Computed values

Within DFT-r2SCAN, AlAu2Cu4 (space group I4/mmm, #139) is found to have a unscreened plasma energy of free electrons of 6.34 eV, a least unscreened plasma energy over polarisations of 5.95 eV, a plasmonic quality −ε1/ε2 at 633 nm of 1.1, a sunlight absorbed by an opaque piece of 27 %, a daylight through a 10 nm film of 38 % and a width of hyperbolic range of 0.00 eV. Within DFT-r2SCAN, Eu2Te4O11 (space group C2/c) is found to have a magnetisation of 0.55 T. NaMnInBr4 (space group P21/m) was studied in r2SCAN+U+rVV10, where its mean Bader charge (Na) equals 0.89 e, its mean Bader charge (Mn) equals 1.28 e, its mean Bader charge (In) equals 0.77 e and its mean Bader charge (Br) equals -0.73 e. Within DFT-r2SCAN, Fe2TbB2 (space group I4/mmm, #139) is found to have a unscreened plasma energy of free electrons of 3.30 eV, a least unscreened plasma energy over polarisations of 2.69 eV, a lowest plasmon of 18.42 eV, a plasmonic quality −ε1/ε2 at 633 nm of 0.00, a sunlight absorbed by an opaque piece of 47 % and a daylight through a 10 nm film of 34 %. Al2HfSc (space group Cmmm, #65) was studied in DFT-r2SCAN, where its quadrupole coupling size (Hf) equals 865 MHz, its highest NQR line (Hf) equals 183 MHz, its field gradient Vzz (Al) equals -2.52 ×10²¹ V/m², its field gradient's asymmetry (Al) equals 0.10, its quadrupole coupling size (Al) equals 8.94 MHz and its highest NQR line (Al) equals 2.68 MHz. Ga3In4AgSr2 (space group P-4m2, #115) was studied in DFT-r2SCAN, where its resistivity times mean free path along worst axis equals 55.3 ×10⁻¹⁶ Ω m². Within DFT-r2SCAN, GaZn6Au10 (space group P-31m, #162) is found to have an absorption of a small sphere in water (400 to 700 nm) of 17 μm²/μm³ and an absorption of a small sphere in water (700 to 1350 nm) of 2.2 μm²/μm³. Within DFT-r2SCAN, Ru3Hf3GeAs2 (space group P-62m, #189) is found to have an electrons per atom (filled shells, Ge 4p) of 2.9, a band centre from the Fermi level (filled shells, Ge 4p) of -4.39 eV, an electrons per atom (filled shells, As 4s) of 1.4, a band centre from the Fermi level (filled shells, As 4s) of -12.99 eV, an electrons per atom (filled shells, As 4p) of 3.6 and a band centre from the Fermi level (filled shells, As 4p) of -5.20 eV.